Simulation summary

1. free-standing Hf₀.₅Zr₀.₅O₂ slab (parent phase: tetragonal P42/nmc, orientation: (101), cation layers: 6), orientation given in the axes of a 3.6 × 3.6 × 5.2 Å cell, Hf planes alternating with Zr planes, 2 H₂O per surface, in-plane cell area 45 Å²: one-shot HSE06 on r2SCAN+rVV10 orbitals and geometries (remark: this method missed its lab check; sensitive to the arrangement of H; the k-mesh can miss a band edge) bulk-based ionization potential (IP) of the surface with higher E_vac 7.87 eV, bulk-referenced ionization potential on the side with the lower vacuum level 7.71 eV
2. wurtzite GaN with Sc on 41.7% of the cation sites, (0001) film at +1% biaxial strain, one quasi-random Ga28Sc20N48 cell, lowest unconstrained path found for polarization reversal in 48 formula units: r2SCAN meta-GGA (remark: not checked against measurements) transition-state energy for polarization switching, relative to the initial polar state 67.1 meV per formula unit
3. bare (0001) face of ruthenium, reaction [C4H9S]* + RuCpEt(CO)2 → [C4H9S]Ru(C5H5)Et(CO)* + CO (RuCpEt(CO)2 = dicarbonyl(cyclopentadienyl)(ethyl)ruthenium) at a full inhibitor layer of butanethiol (bound by BuSH → C4H9S* + ½ H2; 5.7 per nm²), less one molecule per cell,, A = 1.57 nm², P = 10 Pa: transition-state theory on optB88-vdW//r2SCAN+rVV10 (remark: not checked against measurements; from a constrained structure, not a true saddle; the final products' energy is unknown; with estimated vibrations) log10 of the net turnover frequency in s⁻¹ at 150 °C, neglecting competing reactions -26.3, log10 of the net turnover frequency in s⁻¹ at 250 °C, neglecting competing reactions -21.9, log10 of the net turnover frequency in s⁻¹ at 350 °C, neglecting competing reactions -18.8
4. Bi_P point defect in unsupported 1L black phosphorus: dielectric-dependent range-separated hybrid r2SCAN preferred charge state when the Fermi level lies at the middle of the band gap 0.00 e, only thermodynamically stable charge state 0.00 e